| Compound | Space group | System | Functional | Remark | Result |
|---|---|---|---|---|---|
| TiWPt2Al4 | Pmm2 | neutral Al vacancy (site 2 of 4), 32-atom cell, from the pure elements | rev-vdW-DF2 | doubtful: it includes the strain energy of another functional's geometry | formation energy 2.21 eV |
| WSb2S | C2/m | - | MACE-MPA-0 (machine-learned potential) | without LO-TO splitting | highest zone-center phonon 318 cm⁻¹ |
| ZrPt6Zn5 (010) | Cmmm | 6.0 Å slab | r²SCAN | - | surface energy 1.71 J/m² |
| Ta2WCN2 | P3m1 | V_N[0] center (next to 3 Ta and 3 W), 24-atom supercell, elemental reference states | r²SCAN | - | formation energy 4.66 eV |